crystal; system; theory; remark; r(Ta-H) [Å]
bare (110)-oriented tantalum surface; "surface Ta atom (bonded to H and 10 Ta, and to Si of the adsorbate; 0.1 Å above the adsorbate-free surface's top heavy atom; Ta-Ta 2.85 to 3.37 Å, Ta-adsorbate Si 2.93 Å; one of 2 alike) beside reacted Si2H6 (split into H2Si2 (on Ta) and 4 × H (on Ta)), surface coverage 0.81 nm⁻²"; r²SCAN+rVV10; other products may be lower; 2.05